Computed values

Calculations on Cr3 N2 (0001) in R-3c (9.4 Å thick) with HSE06 yield a density of states within about 0.2 eV of the Fermi level of 0.529 states/eV per atom.
With r2SCAN+D3(BJ), we obtain for Sc1 Te3 in Cmcm a density of states within about 0.2 eV of the Fermi level of 0.219 states/eV per atom.
Calculations on Ba1 Rh2 Zn1 (11-20) in R-3m (6.6 Å thick) with PBEsol yield a density of states within about 0.2 eV of the Fermi level of 1.021 states/eV per atom.
With HSE06, we obtain for Fe1 Ru1 Ti6 in I4/mmm a density of states within about 0.2 eV of the Fermi level of 0.752 states/eV per atom.
With LDA, we obtain for Bi1 Sn4 Te5 (110) in I4/m (14.1 Å thick) (remark: doubtful) a density of states within about 0.2 eV of the Fermi level of 0.452 states/eV per atom.
With vdW-DF3-opt2, we obtain for the (110) surface of Ir3PtGa4 in P4/mmm (10.3 Å film) a density of states within about 0.2 eV of the Fermi level of 0.358 states/eV per atom.
Calculations on In3 Ni1 Rh2 (10-10) in P-3m1 (3.9 Å thick) with r²SCAN (remark: doubtful) yield a density of states within about 0.2 eV of the Fermi level of 0.408 states/eV per atom.
Calculations on a slab model of the (010) surface of Cr1 Mo1 (around 11 Å thick, {110} surface in the parent cubic setting, substitutional Ti on the outermost Cr sites) with PBEsol yield a density of states within about 0.2 eV of the Fermi level of 0.859 states/eV per atom.
Calculations on Au1 Ba8 In2 (001) in C2/m (22.7 Å thick) with HSE06 yield a density of states within about 0.2 eV of the Fermi level of 0.814 states/eV per atom.
With LDA, we obtain for Ba1 Cu1 Si1 (11-20) in P-6m2 (12.3 Å thick) a density of states within about 0.2 eV of the Fermi level of 0.848 states/eV per atom.
With r²SCAN, we obtain for Au1 Hf1 In1 (11-20) in P-6m2 (7.0 Å thick) a density of states within about 0.2 eV of the Fermi level of 0.772 states/eV per atom.
With r²SCAN, we obtain for Ca2 Sr1 Zn2 (100) in Cmmm (4.4 Å thick) a density of states within about 0.2 eV of the Fermi level of 0.847 states/eV per atom.
With LDA, we obtain for the (110) surface of La2H5 in I41/amd (3.9 Å film) a density of states within about 0.2 eV of the Fermi level of 0.205 states/eV per atom.
Calculations on a (001) film of WMoIrAg (about 10 Å thick (on the ordered crystal's own axes), with Ru for the outermost Mo) with rev-vdW-DF2 yield a density of states within about 0.2 eV of the Fermi level of 1.143 states/eV per atom.
With r²SCAN, we obtain for a (10-10) film of Sr3PdSn3Bi2 (about 14 Å thick (on the ordered crystal's own axes), with Ca for the outermost Sr) a density of states within about 0.2 eV of the Fermi level of 0.287 states/eV per atom.
Calculations on the (110) surface of MgLaCuZn in F-43m (7.3 Å film) with vdW-DF yield a density of states within about 0.2 eV of the Fermi level of 0.855 states/eV per atom.
With BLYP, we obtain for F1 K2 N2 in C2/m a density of states within about 0.2 eV of the Fermi level of 0.534 states/eV per atom.
With PBEsol, we obtain for hcp Ag (10-11) (4.4 Å thick) a density of states within about 0.2 eV of the Fermi level of 0.317 states/eV per atom.
Calculations on Ge4 Pd3 in R-3m with PBEsol yield a density of states within about 0.2 eV of the Fermi level of 0.378 states/eV per atom, a shear modulus (Hill average) of 29.65 GPa, a Young's modulus (Hill average) of 82.48 GPa, an elastic constant C11 of 151.1 GPa, an elastic constant C12 of 120.0 GPa and an elastic constant C13 of 92.63 GPa.
Calculations on Pd2 Pt3 in I4/mmm with WC yield a density of states within about 0.2 eV of the Fermi level of 1.914 states/eV per atom.
With HSE06, we obtain for La1 Mg1 Y1 in I4mm a density of states within about 0.2 eV of the Fermi level of 0.987 states/eV per atom and a mean Fermi velocity of 2.342 10⁵ m/s.
Calculations on a slab model of the (001) surface of Au1 O3 Ra2 (thickness ≈ 13 Å, indices referred to the ordered cell) with PBEsol yield a density of states within about 0.2 eV of the Fermi level of 0.070 states/eV per atom.
Calculations on C1 Hf2 In1 (11-20) in R3m (8.2 Å thick) with r²SCAN yield a density of states within about 0.2 eV of the Fermi level of 0.606 states/eV per atom.
Calculations on Fe4 Mn1 (001) in Fmmm (9.9 Å thick) with r²SCAN yield a density of states within about 0.2 eV of the Fermi level of 0.830 states/eV per atom, a spin polarisation near the Fermi level of -19.47 % and a largest spin moment on one atom of 2.923 μB.
With HSE06, we obtain for Al1 Ca1 Ir2 Zr1 (100) in I-4m2 (4.2 Å thick) (remark: doubtful) a density of states within about 0.2 eV of the Fermi level of 0.536 states/eV per atom.
With HSEsol, we obtain for Mg2 Sr1 Zn2 (100) in I4/mmm (13.3 Å thick) a density of states within about 0.2 eV of the Fermi level of 0.543 states/eV per atom.
With PBEsol, we obtain for Mg2 Pd1 Y1 (001) in Cmcm (8.2 Å thick) a density of states within about 0.2 eV of the Fermi level of 0.641 states/eV per atom.
With r²SCAN, we obtain for Cu4 Y1 in I4/mmm a density of states within about 0.2 eV of the Fermi level of 0.405 states/eV per atom.
With PBEsol, we obtain for a (100) film of Fe3Ir8 (about 8 Å thick ({510} on the underlying cubic axes)) a density of states within about 0.2 eV of the Fermi level of 1.310 states/eV per atom, a spin polarisation near the Fermi level of -1.48 % and a largest spin moment on one atom of 2.763 μB.
Calculations on Al1 Au2 Ba1 Ga1 (100) in P4/nmm (6.9 Å thick) with r²SCAN (remark: doubtful) yield a density of states within about 0.2 eV of the Fermi level of 0.565 states/eV per atom.
With PBEsol, we obtain for a slab model of the (001) surface of Pt2 Rh1 (around 12 angstroms thick, outermost platinum swapped out for palladium) a density of states within about 0.2 eV of the Fermi level of 1.797 states/eV per atom.
Calculations on Ge1 Hf6 Sn2 in P-62m with PBEsol yield a density of states within about 0.2 eV of the Fermi level of 0.349 states/eV per atom, a shear modulus (Hill average) of 68.39 GPa, a Young's modulus (Hill average) of 174.6 GPa, an elastic constant C11 of 227.3 GPa, an elastic constant C12 of 85.66 GPa and an elastic constant C13 of 95.84 GPa.